DFT results

crystal & case & method & remark & most stable charge state over the full E_F range of the a-InGaZnO4 bandgap [e] \\
\hline
V_O + 2 F near the a-Al2O3/a-InGaZnO4 interface & 2.0 Å into the amorphous Al2O3 from interface 1 & r²SCAN & one site in one model; shallow levels aren't counted & 0.00 \\
near-interfacial V_O in an amorphous SiO2/InGaZnO4 bilayer, both layers amorphous & 0.3 Å into the amorphous SiO2 from interface 1, at a site bonded to 1 In + 1 Si + 1 Zn & r²SCAN & one site in one model; shallow levels aren't counted; a nearby site is lower; a lower state of another sort isn't counted & 2 \\
an O vacancy with added F near the interface of amorphous HfO2 on amorphous InGaZnO4 & 1.1 Å into the amorphous HfO2 from interface 1 & r²SCAN & one site in one model; shallow levels aren't counted; includes a wider rearrangement of the stack & 1 \\